DFT results

HISS predicts that the potassium silver rhodium hydride K2AgRhH6 [P-3m1, No. 164] has an electron effective mass of 0.60 m0.
HSE predicts that intermetallic Ni2In [Fd-3m, No. 227] (lattice fixed to that of Cu2In) (remark: doubtful: the run may have ended in a false, metastable or unconverged electronic or spin state; without LO-TO splitting) has an ω_max(Γ) of 284 1/cm.